Compound, Symmetry, Theory, Result
Mo2 Ni1 Ru3, P6̄m2, HSE06, elastic constant C13 143.4 GPa; elastic constant C33 455.2 GPa; elastic constant C44 82.34 GPa; largest spin moment on one atom 0.966 μB; Poisson's ratio (Hill average) 0.317; longitudinal speed of sound in a polycrystal 6.032 km/s
Pb2 S3 Sr1, P3̄m1, PBEsol, elastic constant C13 44.70 GPa; elastic constant C33 86.63 GPa; elastic constant C44 47.51 GPa; Poisson's ratio (Hill average) 0.266; longitudinal speed of sound in a polycrystal 3.990 km/s; transverse speed of sound in a polycrystal 2.252 km/s
S2 Se2 Sn1 V1, P3̄m1, rVV10, elastic constant C13 18.65 GPa; elastic constant C33 37.99 GPa; elastic constant C44 11.27 GPa; largest spin moment on one atom 1.210 μB; Poisson's ratio (Hill average) 0.278
Ge1 Mg1 S3, R3̄, PBEsol, elastic constant C13 44.49 GPa; elastic constant C33 118.6 GPa; elastic constant C44 29.25 GPa; Poisson's ratio (Hill average) 0.308; longitudinal speed of sound in a polycrystal 5.974 km/s; transverse speed of sound in a polycrystal 3.145 km/s
AgCd2GaTe4, I-42m, PBEsol, elastic constant C13 38.37 GPa; elastic constant C33 57.12 GPa; elastic constant C44 21.65 GPa; Poisson's ratio (Hill average) 0.342; longitudinal speed of sound in a polycrystal 3.334 km/s; transverse speed of sound in a polycrystal 1.633 km/s
Hg2 S5 Se1 Zn4, R3m, PBEsol, elastic constant C13 47.10 GPa; elastic constant C33 128.4 GPa; elastic constant C44 22.19 GPa; Poisson's ratio (Hill average) 0.337; longitudinal speed of sound in a polycrystal 4.199 km/s; transverse speed of sound in a polycrystal 2.084 km/s
hafnium germanate, I4₁/amd, LDA, elastic constant C13 158.5 GPa; elastic constant C33 500.6 GPa; elastic constant C44 94.37 GPa; Poisson's ratio (Hill average) 0.324; longitudinal speed of sound in a polycrystal 6.845 km/s; transverse speed of sound in a polycrystal 3.490 km/s
Al1 Mg1 Zr2, P4/mmm, r²SCAN, elastic constant C13 48.28 GPa; elastic constant C33 137.2 GPa; elastic constant C44 66.23 GPa; Poisson's ratio (Hill average) 0.280; longitudinal speed of sound in a polycrystal 5.417 km/s; transverse speed of sound in a polycrystal 2.994 km/s
Li1 Rb1 Sb1 Tl1, R3m, PBEsol, elastic constant C13 10.84 GPa; elastic constant C33 22.22 GPa; elastic constant C44 8.79 GPa; Poisson's ratio (Hill average) 0.274; longitudinal speed of sound in a polycrystal 2.421 km/s; transverse speed of sound in a polycrystal 1.350 km/s
chalcopyrite ZnSiSb₂, -, PBEsol, elastic constant C13 42.29 GPa; elastic constant C33 85.33 GPa; elastic constant C44 41.52 GPa; Poisson's ratio (Hill average) 0.262; longitudinal speed of sound in a polycrystal 4.388 km/s; transverse speed of sound in a polycrystal 2.492 km/s
Cd1 Gd1 Ge2 Pt1, I4̄m2, r²SCAN, elastic constant C13 83.38 GPa; elastic constant C33 170.4 GPa; elastic constant C44 49.17 GPa; largest spin moment on one atom 7.126 μB; Poisson's ratio (Hill average) 0.322; longitudinal speed of sound in a polycrystal 3.985 km/s
VSTe, P-6m2, rVV10, elastic constant C13 17.27 GPa; elastic constant C33 51.56 GPa; elastic constant C44 11.87 GPa; largest spin moment on one atom 0.928 μB; Poisson's ratio (Hill average) 0.342
RbNaMg2As2, P4mm, PBEsol, elastic constant C13 14.36 GPa; elastic constant C33 22.21 GPa; elastic constant C44 9.42 GPa; Poisson's ratio (Hill average) 0.241; longitudinal speed of sound in a polycrystal 3.615 km/s; transverse speed of sound in a polycrystal 2.112 km/s
C4 Si3 Ti1, P3m1, PBEsol, elastic constant C13 83.85 GPa; elastic constant C33 450.2 GPa; elastic constant C44 38.37 GPa; Poisson's ratio (Hill average) 0.306; longitudinal speed of sound in a polycrystal 9.767 km/s; transverse speed of sound in a polycrystal 5.166 km/s
Ag1 Ba2 O4 Sc1, P4/mmm, PBEsol, elastic constant C13 45.77 GPa; elastic constant C33 199.5 GPa; elastic constant C44 14.40 GPa; Poisson's ratio (Hill average) 0.331
Sr3Ga2O6, I4/mmm, PBEsol, elastic constant C13 64.42 GPa; elastic constant C33 215.7 GPa; elastic constant C44 58.57 GPa; Poisson's ratio (Hill average) 0.299